Calculations on the point defect K$_{\mathrm{Ba}}$ (7-fold site) in Ba$_3$Zn$_3$Ga (space group P$\bar{1}$) (1 in 12) with GGA-PBEsol yield a ΔE$_{sub}$ of 0.70 eV.
Calculations on the point defect Nb$_{\mathrm{Ta}}$ in Ta$_4$CuTe$_4$Se$_4$ (space group I$\bar{4}$m2) (1 in 8) with MACE-MPA-0 (machine-learned potential) yield a ΔE$_{sub}$ of -0.21 eV.
With optB86b-vdW, we obtain for a vanadium-on-Sn substitution in IrSn (space group P$\bar{3}$m1) (1 in 18) (remark: doubtful: it includes the strain energy of another functional's geometry) a ΔE$_{sub}$ of 0.61 eV.
Calculations on the point defect Re$_{\mathrm{Zr}}$ in reidite (zirconium orthosilicate) (space group I4$_1$/a) (1 in 8) with HSE06 hybrid DFT (remark: doubtful: it includes the strain energy of another functional's geometry) yield a ΔE$_{sub}$ of 9.57 eV.